Crystal  Symmetry  Case  Method  Result
Sr2HfTiO6  Amm2  +3% biaxial strain in the (001) plane  PET-OMat-S+D3(BJ) (machine-learned potential)  atomic volume 14 Å³/atom
rocksalt strontium monotelluride  Fm$\bar{3}$m, #225  +1.5% biaxial strain in the (001) plane  SevenNet-0 (machine-learned potential)  atomic volume 39 Å³/atom
Fe$_{2}$O$_{6}$SrZr  Imm2, #44  -  PBEsol  net magnetic moment μ 0.6 μ_B/atom
ZrSi5N8  Pm  -2.4% biaxial strain in the (100) plane, other dimensions held  PBE  computed energy band gap 2.7 eV